DFT results

We ran DFT (r2SCAN) on Nb2Cr2C3 (C2/m) and found that its field gradient Vzz (Nb) is 6.00 ×10²¹ V/m², its field gradient's asymmetry (Nb) is 0.21, its quadrupole coupling size (Nb) is 46.4 MHz, its highest NQR line (Nb) is 7.71 MHz, its field gradient Vzz (Cr) is -3.90 ×10²¹ V/m² and its field gradient's asymmetry (Cr) is 0.28.
We ran r2SCAN+U on MgCoMn3O8 (C2/m) and found that its electron mass (along b) is 1.0 m_e, its electron mass (at 3° from c) is 2.9 m_e and its electron mass (at 3° from the normal to the bc plane) is 19 m_e.
When AsTe (Fm-3m) is calculated with r2SCAN+rVV10, the volume is 25 Å³ per atom.
When CaCu10Ag (Pmmm) is calculated with DFT (r2SCAN), the states at the Fermi level is 0.29 per eV per atom.
When BaAl<sub>5</sub> (P6/mmm) is calculated with DFT (r2SCAN), the nearest neighbours (Al–Al) is 2.75 Å and the nearest neighbours (Ba–Al) is 3.41 Å.
We ran DFT (r2SCAN) on MnWN<sub>2</sub> (Pbcm) and found that its shear modulus is 130 GPa, its Young's modulus is 337 GPa, its Poisson ratio is 0.29, its density is 10.9 g/cm³, its hydrostatic bulk modulus is 266 GPa and its universal anisotropy index is 1.8.
We ran DFT (r2SCAN) on ScRuSn (Cmcm) and found that its interband ε2 (3 eV) is 15 and its interband ε2 (5 eV) is 9.3.
We ran r2SCAN+rVV10 on TaAsO4 (C2/m) and found that its formation energy is -2.3 eV per atom.
When Mg2AlTi3S8 (R-3m) is calculated with DFT (r2SCAN), the magnetisation is 0.13 T and the spin polarisation at Fermi level is 100 %.
When Mg<sub>5</sub>Ga<sub>3</sub> (Fmmm) is calculated with DFT (r2SCAN), the reflectance (450 nm) is 82 %, the reflectance (550 nm) is 80 %, the reflectance (633 nm) is 77 % and the reflectance (650 nm) is 78 %.
We ran DFT (r2SCAN) on LaNi<sub>3</sub>Pd<sub>2</sub> (P6/mmm) and found that its quadrupole coupling size (Ni) is 3.58 MHz, its highest NQR line (Ni) is 1.79 MHz, its field gradient Vzz (Pd) is -9.10 ×10²¹ V/m², its field gradient's asymmetry (Pd) is 0.00, its quadrupole coupling size (Pd) is 145 MHz and its highest NQR line (Pd) is 43.6 MHz.
We ran DFT (r2SCAN) on Y<sub>2</sub>Ni<sub>4</sub>GeP<sub>3</sub> (P-4m2) and found that its nearest neighbours (Ni–P) is 2.25 Å, its nearest neighbours (Ni–Ge) is 2.32 Å and its nearest neighbours (Y–P) is 2.97 Å.